Simulation summary

| Formula | Space group | System | Theory | Remark | Result |
|---|---|---|---|---|---|
| ordered Zr0.25Ti0.75Zn | P4mm, no. 99 | - | PBEsol | - | DOS near EF (about ±0.2 eV) 0.780 states/eV per atom; G_VRH 53.04 GPa; isotropic Young's modulus in the Voigt–Reuss–Hill (VRH) scheme 137.4 GPa; C11 161.8 GPa; C12 71.23 GPa; C13 95.14 GPa |
| MgVSn | P4/nmm | at 4 GPa | MS-PBEl | - | DOS near EF (about ±0.2 eV) 0.581 states/eV per atom |
| B3AlP3As | Amm2, no. 38 | at 1.5 GPa | AM05 | - | DOS near EF (about ±0.2 eV) 0.064 states/eV per atom |
| Y2CrN | R-3m, no. 166 | +3% biaxial strain in the (0001) plane | rSCAN | - | DOS near EF (about ±0.2 eV) 0.498 states/eV per atom; ⟨vF⟩ 3.198 10⁵ m/s; spin polarization near the Fermi level 12.83 %; maximum spin magnetic moment on a single atom 3.993 Bohr magnetons; strain energy per atom 19.53 meV atom⁻¹; average in-plane stress (σxx + σyy)/2 (tensile > 0) 4.993 GPa |
| PtAu5 | Cmmm, no. 65 | -3.6% biaxial strain in the (100) plane | r²SCAN | - | DOS near EF (about ±0.2 eV) 0.247 states/eV per atom; strain energy per atom 23.46 meV atom⁻¹; average in-plane stress (σxx + σyy)/2 (tensile > 0) -7.016 GPa |
| Sc2Pd2HgAu | Amm2, no. 38 | - | WC | - | DOS near EF (about ±0.2 eV) 0.457 states/eV per atom |
| Sc3Pd2Ni | P4/mmm, no. 123 | -3% uniaxial strain along [110] | PBEsol | - | DOS near EF (about ±0.2 eV) 0.639 states/eV per atom; uniaxial stress (tension positive) -3.699 GPa |
| Ca2Sn2AsP | P4mm | - | PBEsol | - | DOS near EF (about ±0.2 eV) 0.230 states/eV per atom; G_VRH 27.88 GPa; isotropic Young's modulus in the Voigt–Reuss–Hill (VRH) scheme 70.19 GPa; C11 83.07 GPa; C12 53.89 GPa; C13 15.09 GPa |
| CuGeSbTe | R3m | - | HSE12s | - | DOS near EF (about ±0.2 eV) 0.092 states/eV per atom |
| MoIr | P4/mmm, no. 123 | - | PBEsol+SOC | - | DOS near EF (about ±0.2 eV) 0.537 states/eV per atom; ⟨vF⟩ 6.965 10⁵ m/s |
| CdWN2 | P63mc, no. 186 | - | LDA (VWN) | - | DOS near EF (about ±0.2 eV) 0.159 states/eV per atom |
| Ta2Pt | I4/mcm, no. 140 | - | optB86b-vdW | - | DOS near EF (about ±0.2 eV) 0.746 states/eV per atom |
| LiO8 | C2, no. 5 | -2.4% biaxial strain in the (001) plane | HSE06 | doubtful: the k-mesh, or the interpolation on it, may be too coarse | DOS near EF (about ±0.2 eV) 0.182 states/eV per atom |
| Ti2Bi | I4/mmm, no. 139 | +1% biaxial strain in the (100) plane | r²SCAN | - | DOS near EF (about ±0.2 eV) 1.054 states/eV per atom; strain energy per atom 1.468 meV atom⁻¹; average in-plane stress (σxx + σyy)/2 (tensile > 0) 1.229 GPa |
| Ru7Ir | P-6m2 | - | BLYP | - | DOS near EF (about ±0.2 eV) 0.789 states/eV per atom |
| Hf2Ta2CN3 | P4mm, no. 99 | on the lattice of Hf2Zr2CN3 | PBEsol | - | DOS near EF (about ±0.2 eV) 0.344 states/eV per atom |